Simulation summary

Calculations on BaSrZr₂O₆ (P4/mmm) with a search for surface states (r²SCAN) (remark: may differ on a face or cut of like energy) yield a computed in-gap extent of occupied surface states above the bulk VBM of 0.41 eV.